First-principles data

AgCuAl intermetallic (C2/m) by DFT (PBEsol) → formation energy per atom -0.07 eV/atom
L11 PtCu (R-3m) by r2SCAN meta-GGA (remark: doubtful: it includes the strain energy of another functional's geometry) → formation energy per atom -0.18 eV/atom
WMoTe4 (Pmma) by SevenNet-0 (machine-learned potential) (remark: doubtful: it includes the strain energy of another functional's geometry) → formation energy per atom -0.26 eV/atom
PtNiSi2 (platinum nickel silicide) (Pmn21) by DFT (PBE) (remark: doubtful: it includes the strain energy of another functional's geometry) → formation energy per atom -0.54 eV/atom
Zn3S2Se (Imm2) by PBEsol+D3(BJ) → formation energy per atom -0.68 eV/atom
chalcopyrite cadmium germanium arsenide by SevenNet-0 (machine-learned potential) → formation energy per atom -0.10 eV/atom; vs measured: formation enthalpy -64.8 kJ/mol
PbSi2N4 (R3m) by DFT (PBEsol) (remark: doubtful) → formation energy per atom -0.24 eV/atom
Sn3S4Te2 (P3m1) by PBE+D3(BJ) → formation energy per atom -0.34 eV/atom
ordered ZrMo1.5W0.5N3 (Cm) by DFT (PBEsol) → formation energy per atom -0.92 eV/atom
Sc3In2GaN6 (scandium indium gallium nitride) (C2/m) by optB88-vdW (remark: doubtful: it includes the strain energy of another functional's geometry) → formation energy per atom -1.18 eV/atom
InAlCTe (R3m) by MACE-MPA-0 (machine-learned potential) (remark: doubtful: it relaxed to a cell whose proportions differ from the given one's by over 8%) → formation energy per atom 0.22 eV/atom
Sn2Pt2S7Se (Cm) by DFT-LDA (remark: doubtful: it includes the strain energy of another functional's geometry) → formation energy per atom -0.52 eV/atom
Al8C3Si2Ge (Cm) by SCAN (remark: doubtful: it includes the strain energy of another functional's geometry) → formation energy per atom 0.10 eV/atom
ZnCu2O3 (zinc copper oxide) (Pmmn) by MACE-MPA-0 (machine-learned potential) → formation energy per atom -0.91 eV/atom
HfSnS3Se (Cm), ultrathin sheet, 1L by rev-vdW-DF2 → formation energy per atom -0.93 eV/atom
wurtzite GaP (P63mc) by DFT (PBE) (remark: doubtful: it includes the strain energy of another functional's geometry) → formation energy per atom -0.39 eV/atom; vs measured: GaP (zincblende, F-43m): formation enthalpy -100.4 kJ/mol (298.15 K)
FeGe2TaO6 (Fm-3m) by r2SCAN meta-GGA (remark: doubtful: it includes the strain energy of another functional's geometry) → formation energy per atom -1.48 eV/atom
HgCdTe2 (I-42d) by DFT-LDA → formation energy per atom -0.20 eV/atom
calcium sulfate (F-43m) by DFT (PBEsol) → formation energy per atom -2.16 eV/atom; vs measured: CaSO4 (orthorhombic, Cmcm): formation enthalpy -1434.1 kJ/mol (298 K)
Cs3ScV2O8 (P-3m1) by DFT (PBE) → formation energy per atom -2.55 eV/atom
Bi2VSbO8 (P-1) by r2SCAN meta-GGA (remark: doubtful: it includes the strain energy of another functional's geometry) → formation energy per atom -1.77 eV/atom
Pb3SSeTe (Imm2) by DFT (PBE) → formation energy per atom -0.47 eV/atom
orthorhombic nickel germanide (Pnma) by DFT-LDA (remark: doubtful: it includes the strain energy of another functional's geometry) → formation energy per atom -0.39 eV/atom
vanadium(III) oxychloride (Pmmn), ultrathin sheet, 1L by PBE+D3(BJ) → formation energy per atom -1.78 eV/atom